## RhPt in R-3m, rhombohedral
r2SCAN+SOC results
DOS within ~0.2 eV of E<sub>F</sub>: 1.557 states/eV per atom
mean Fermi velocity ⟨v<sub>F</sub>⟩: 3.700 10⁵ m/s

## Hf<sub>3</sub>Fe<sub>2</sub>Cu in P4/mmm, tetragonal, (110) surface, slab thickness = 10.9 Å
HSE06 hybrid DFT results
DOS within ~0.2 eV of E<sub>F</sub>: 0.550 states/eV per atom

## V<sub>3</sub>C<sub>2</sub> in R-3c, rhombohedral, (0001) surface, slab thickness = 4.6 Å
HSE06 hybrid DFT results
DOS within ~0.2 eV of E<sub>F</sub>: 0.449 states/eV per atom

## CeRuSn in C2/m, monoclinic, (001) surface, slab thickness = 14.4 Å
r2SCAN meta-GGA results
DOS within ~0.2 eV of E<sub>F</sub>: 0.896 states/eV per atom

## RbCuFCl<sub>2</sub> in I4/mcm, tetragonal
HSE12s results
DOS within ~0.2 eV of E<sub>F</sub>: 0.161 states/eV per atom

## CoCu<sub>2</sub>Al<sub>4</sub>, (100)-oriented film, approximately 12 Å thick, indexed in the unit cell of the ordered structure
HSEsol results
DOS within ~0.2 eV of E<sub>F</sub>: 0.318 states/eV per atom

## Pd<sub>3</sub>Te<sub>2</sub>, (010)-oriented film, ca. 11 Å thick, outermost tellurium exchanged for sulfur
HSE06 hybrid DFT results
remark: doubtful
DOS within ~0.2 eV of E<sub>F</sub>: 0.361 states/eV per atom

## Ti<sub>2</sub>Ta<sub>2</sub>Zn in Fmmm, orthorhombic
SCAN+rVV10 results
DOS within ~0.2 eV of E<sub>F</sub>: 1.200 states/eV per atom

## LaAg<sub>2</sub>Al<sub>2</sub> in I4/mmm, tetragonal, (100) surface, slab thickness = 9.0 Å
SOGGA results
DOS within ~0.2 eV of E<sub>F</sub>: 0.735 states/eV per atom

## Zr<sub>8</sub>NO<sub>2</sub> in P-3m1, trigonal, (10-10) surface, slab thickness = 17.5 Å
GGA-PBEsol results
DOS within ~0.2 eV of E<sub>F</sub>: 0.831 states/eV per atom

## CaIr<sub>2</sub>RhAl<sub>4</sub> in R-3m, rhombohedral, (10-10) surface, slab thickness = 4.9 Å
HSE06 hybrid DFT results
DOS within ~0.2 eV of E<sub>F</sub>: 0.392 states/eV per atom

## IrCo<sub>2</sub>Cu<sub>2</sub>Al<sub>5</sub> in C2/m, monoclinic
HSE06 hybrid DFT results
DOS within ~0.2 eV of E<sub>F</sub>: 0.333 states/eV per atom